First-principles data

We ran r2SCAN on Rb2Ag4S3 (C2/m) and found that its volume is 24.3 Å³ per atom. When monoclinic Cd1 H4 O4 Zn1 (P21) is calculated with HSE06, the calculated least direct gap is 3.77 eV. We ran r2SCAN+rVV10 on cubic Nb1 Sb1 Tc2 (Fm-3m) and found that its net moment is 0.00 μB per atom. When tetragonal Cr2 O11 Sr7 (I4/mmm) is calculated with r2SCAN+U, the largest atomic moment is 1.70 μB, the magnetisation is 0.00 T, the size of the spin polarisation at Fermi level is 0.0 % and the lead of parallel spins over the best other order is -17 meV per magnetic atom. When cubic F6 In1 K2 Na1 (Fm-3m) is calculated with r2SCAN, the electronic permittivity by r2SCAN is 2.00. When Ba2CuO3Br (C2/m) is calculated with r2SCAN+rVV10, the energy of formation is -2.02 eV per atom. We ran PBE on monoclinic Cr2 K1 O4 (P21/m) and found that its volume is 13.6 Å³ per atom. When L12 Ni3Cu (double counting: fixed, kelvin: 600) is calculated with PBEsol+DMFT at 600 K with a fixed double counting, the magnetic ions' share of the states at the poorer edge of the gap by DMFT, taken as 0 if there is no gap or a wide band sets it is 0.0 %. When monoclinic MnP2 (manganese diphosphide) (C2/m) is calculated with r2SCAN, the density is 5.16 g/cm³, the cohesive energy is 3.62 eV/atom and the states at Fermi level is 0.15 per eV per atom. When ScBr3 (P63/mmc) is calculated with r2SCAN+D4, the volume is 35.9 Å³ per atom. When orthorhombic C1 I1 N1 Se1 (Cmc21) is calculated with r2SCAN+D4, the volume is 26.4 Å³ per atom. When Cr5Ga (C2/m) is calculated with r2SCAN+rVV10, the largest atomic moment is 2.46 μB, the magnetisation is 0.00 T and the lead of parallel spins over the best other order is -290 meV per magnetic atom. We ran PBE on tetragonal Co1 Ge3 La1 (I4mm) and found that its energy of formation is -0.61 eV per atom. When cubic Bi1 Mn1 Ni1 (F-43m) is calculated with r2SCAN, the net moment is 1.39 μB per atom. When paraelectric SbSI (Pnma) is calculated with diffusion Monte Carlo on cohesion (with LDA's fixed nodes, against r2SCAN+rVV10), the correction by diffusion Monte Carlo to the cohesive energy is -0.21 eV per atom. We ran r2SCAN+rVV10 on RbAuZrTe3 (P21/m) and found that its density is 6.62 g/cm³, its energy above competing phases is -24 meV/atom and its cohesive energy is 3.95 eV/atom.